Calculated properties

We ran BLYP+D3(BJ) on neutral antisite tellurium on the iodine sublattice (TeI) in Ga2Te2BrI in Cm, monoclinic (supercell size: 36 atoms) and found that its M_tot per cell is 1 Bohr magnetons and its largest local magnetic moment (spin contribution) is 0.684 Bohr magnetons.
When the (101) surface of MgHf4Zr5 in P4/mmm (9.3 Å film) is calculated with SOGGA, the calculated band gap is 0.00 eV.
When Hf3Nb3CoSb2 in P-62m, hexagonal is calculated with HSE06, the cell volume per atom is 19.0 Å^3/atom.
When MgLa3Al2 in P4/mmm, tetragonal is calculated with rev-vdW-DF2 (remark: doubtful: it includes the strain energy of another functional's geometry), the formation energy per atom is -0.29 eV per atom.
When a sheet of CrGe2F6 in P-1 (1 layer) is calculated with rVV10, the ionisation energy is 3.65 eV.
We ran HISS on In2CuMnS4 in I-42m, tetragonal and found that its largest local magnetic moment (spin contribution) is 4.462 Bohr magnetons.
We ran r2SCAN on P substituting for S (next to 4 Cd) in Cd3HgS2Te2 in R3m (1 in 8) and found that its a-axis length is 4.365 Å, its length of lattice vector c is 43.73 Å, its doped-site bond distance d_avg, averaged over the 4 nearest neighbours is 2.502 Å and its volume change per atom is -0.408 %.
When the (11-20) surface of ordered AlAs0.25Sb0.75 in P3m1, trigonal (10.6 Å thick film) is calculated with HSE06, the average nearest-neighbor distance ⟨d_NN⟩ is 2.566 Å, the z_max − z_min of the slab's atomic positions is 9.190 Å and the shortest interatomic distance d_min is 2.393 Å.